{"formula": "ordered Sr0.8Ca0.2F2", "sg": "I4/m", "case": "at a temperature of 300 K", "xc": "DFT (r2SCAN)", "phononic part of the thermal conductivity for heat flow along the crystallographic a axis [W m-1 K-1]": 4.8, "κ_L,b [W m-1 K-1]": 4.8, "lattice part of the thermal conductivity along c [W m-1 K-1]": 5.2}
{"formula": "yttrium nickel germanide YNi6Ge4", "sg": "P-6m2", "xc": "DFT (r2SCAN)", "superconducting T_c for a Coulomb pseudopotential of 0.10 [K]": 0.17, "superconducting T_c for a Coulomb pseudopotential of 0.16 [K]": 0.00}
{"formula": "nitratine (NaNO3)", "sg": "R-3c", "xc": "DFT (r2SCAN)", "vibrational free energy F_vib at T = 50 K [meV per atom]": 94, "vibrational free energy F_vib at T = 100 K [meV per atom]": 92, "vibrational free energy F_vib at T = 200 K [meV per atom]": 80, "vibrational free energy F_vib at T = 298 K [meV per atom]": 61, "vibrational free energy F_vib at T = 600 K [meV per atom]": -29, "vibrational free energy F_vib at T = 1000 K [meV per atom]": -198}
{"formula": "Sm3Au3Sb4", "sg": "I-43d", "xc": "r2SCAN+rVV10 and r2SCAN", "average LO phonon energy [meV]": 13}